Zn2GaCr3Te8 (space group R-3m, #166) by r²SCAN+rVV10 → zinc phonon band centre 134 cm^-1, gallium phonon band centre 124 cm^-1, chromium phonon band centre 209 cm^-1, tellurium phonon band centre 114 cm^-1
La2ZnSe4 (space group Fd-3m) by r²SCAN+rVV10 → lanthanum phonon band centre 108 cm^-1, zinc phonon band centre 117 cm^-1, selenium phonon band centre 122 cm^-1
ordered Sn0.5Ge0.5Se (space group Pmn2_1, #31) by r²SCAN+rVV10 → tin phonon band centre 93 cm^-1, germanium phonon band centre 126 cm^-1, selenium phonon band centre 129 cm^-1
PbTeF6 (space group P2_1/c, #14) by r2SCAN meta-GGA → lead phonon band centre 73 cm^-1, tellurium phonon band centre 188 cm^-1, fluorine phonon band centre 263 cm^-1
Mg2V2O7 (space group C2/m) by r2SCAN meta-GGA → magnesium phonon band centre 286 cm^-1, vanadium phonon band centre 403 cm^-1, oxygen phonon band centre 438 cm^-1
BiSc(BO3)2 (space group R-3) by r2SCAN meta-GGA → bismuth phonon band centre 93 cm^-1, scandium phonon band centre 279 cm^-1, boron phonon band centre 887 cm^-1, oxygen phonon band centre 470 cm^-1
FeSi-type PdAl by r2SCAN meta-GGA → palladium phonon band centre 141 cm^-1, aluminum phonon band centre 272 cm^-1
BaY2F8 (space group P4/mmm, #123) by r2SCAN meta-GGA → barium phonon band centre 105 cm^-1, yttrium phonon band centre 191 cm^-1, fluorine phonon band centre 276 cm^-1
Ti2Pd3 (space group Cmcm, #63) by r2SCAN meta-GGA → titanium phonon band centre 203 cm^-1, palladium phonon band centre 122 cm^-1
LiScPdGe (space group F-43m, #216) by r2SCAN meta-GGA → lithium phonon band centre 357 cm^-1, scandium phonon band centre 220 cm^-1, palladium phonon band centre 121 cm^-1, germanium phonon band centre 157 cm^-1
TaAs2 (space group C2/m, #12) by r2SCAN meta-GGA → tantalum phonon band centre 155 cm^-1, arsenic phonon band centre 194 cm^-1
B27 HfB by r2SCAN meta-GGA → hafnium phonon band centre 146 cm^-1, boron phonon band centre 520 cm^-1